Calculated properties

C7H13EuN2O12 in P-1 by r2SCAN+rVV10 => net magnetic moment μ 0.2 μB per atom
cubic EuGeF$_{6}$ in Fm$\bar{3}$m by r²SCAN => net magnetic moment μ 0.9 μB per atom
orthorhombic Rb$_{2}$MnTiS$_{4}$ in Fddd by r2SCAN+rVV10 => net magnetic moment μ 0.0 μB per atom
orthorhombic Ba$_{4}$P in Fdd2 by r2SCAN+rVV10 => net magnetic moment μ 0.2 μB per atom